Computed values

## tetragonal OsRb2O2F4 [I4/mmm, No. 139], (301) surface plane
r2SCAN+rVV10 results
surface energy per unit area: 0.2 J m-2

## cubic PdSbAs [P213, No. 198], (110) surface plane
DFT-r2SCAN results
surface energy per unit area: 0.9 J m-2

## tetragonal intermetallic Ta4FeGa [P4/mcc, No. 124], (111) surface plane
DFT-r2SCAN results
surface energy per unit area: 2.7 J m-2

## hexagonal dysprosium [P63/mmc, No. 194], (0001) surface plane
r2SCAN+rVV10 results
surface energy per unit area: 1.2 J m-2

## cubic intermetallic Co2FeGa [Fm-3m, No. 225], (331) surface plane
DFT-r2SCAN results
surface energy per unit area: 2.5 J m-2

## orthorhombic Sc5Sb4Se [Immm, No. 71], (105) surface plane
r2SCAN+rVV10 results
surface energy per unit area: 0.7 J m-2

## orthorhombic CdCu2GeTe2Se2 [Fmm2, No. 42], (113) surface plane
r2SCAN+rVV10 results
surface energy per unit area: 0.5 J m-2

## HfAs2 [Pnma], (001) surface
r2SCAN+rVV10 results
surface energy per unit area: 1.4 J m-2

## monoclinic bismuth nickelate [P21/c, No. 14], (001) surface plane
DFT-r2SCAN results
surface energy per unit area: 0.9 J m-2

## tetragonal magnesium orthotitanate, (001) surface plane
DFT-r2SCAN results
remark: may be polar
surface energy per unit area: 2.0 J m-2

## rhombohedral Bi2SeS2 [R3m, No. 160], (0001) surface plane
r2SCAN+rVV10 results
surface energy per unit area: 0.1 J m-2

## Fe5Al4 [I4/mmm], (301) surface
DFT-r2SCAN results
surface energy per unit area: 1.7 J m-2

## trigonal scandium tellurate [P321, No. 150], (10-11) surface plane
DFT-r2SCAN results
surface energy per unit area: 1.4 J m-2

## monoclinic HgAg2SiTe2Se2 [C2, No. 5], (100) surface plane
DFT-r2SCAN results
surface energy per unit area: 0.2 J m-2

## cubic SmSrBaSbO6 [F-43m, No. 216], (111) surface plane
DFT-r2SCAN results
remark: perhaps lowered by a distortion
surface energy per unit area: 1.5 J m-2

## cubic intermetallic Ni2VAl [Fm-3m, No. 225], (331) surface plane, without spin polarization
DFT-r2SCAN results
surface energy per unit area: 2.3 J m-2

## tetragonal CuMg2InS4 (copper magnesium indium sulfide) [I-42m, No. 121], (102) surface plane
r2SCAN+rVV10 results
surface energy per unit area: 0.8 J m-2

## antiperovskite PbSc3B, (310) surface plane
DFT-r2SCAN results
surface energy per unit area: 1.6 J m-2

## monoclinic RuZnLaSrO6 [Pc, No. 7], (10-2) surface plane
DFT-r2SCAN results
remark: may be polar
surface energy per unit area: 1.3 J m-2

## V5C2 [C2/c], (310) surface
DFT-r2SCAN results
surface energy per unit area: 2.9 J m-2

## orthorhombic AgZnGaTe3 (silver zinc gallium telluride) [C2221, No. 20], (310) surface plane
DFT-r2SCAN results
surface energy per unit area: 0.3 J m-2

## orthorhombic intermetallic CaPtCd [Pnma, No. 62], (101) surface plane
DFT-r2SCAN results
surface energy per unit area: 0.9 J m-2

## triclinic CuPbAsO4 [P-1, No. 2], (110) surface plane
r2SCAN+U results
surface energy per unit area: 0.3 J m-2

## C2F6 [C2/m], (10-1) surface
r2SCAN+rVV10 results
surface energy per unit area: 0.1 J m-2

## orthorhombic Tl2Cu2SnTe4 (thallium copper tin telluride) [Fmm2, No. 42], (100) surface plane
DFT-r2SCAN results
surface energy per unit area: 0.2 J m-2

## MnPd6Zn5 [Cmmm], (021) surface
DFT-r2SCAN results
surface energy per unit area: 1.6 J m-2

## NiSb2O6 [P42/mnm], (100) surface
DFT-r2SCAN results
surface energy per unit area: 1.5 J m-2

## cubic intermetallic Nb11W5 [Pm-3m, No. 221], (321) surface plane
DFT-r2SCAN results
surface energy per unit area: 2.9 J m-2

## monoclinic Y2FeCrO6 (yttrium iron chromium oxide) [P21/c, No. 14], (111) surface plane
DFT-r2SCAN results
surface energy per unit area: 1.5 J m-2

## monoclinic BiMgO3 (bismuth magnesium oxide) [P21/c, No. 14], (010) surface plane
DFT-r2SCAN results
surface energy per unit area: 0.6 J m-2

## monoclinic TaBiBa2O6, (001) surface plane
DFT-r2SCAN results
surface energy per unit area: 0.7 J m-2

## orthorhombic MnBiS2Cl [Pnma, No. 62], (201) surface plane
DFT-r2SCAN results
remark: perhaps lowered by a distortion
surface energy per unit area: 0.3 J m-2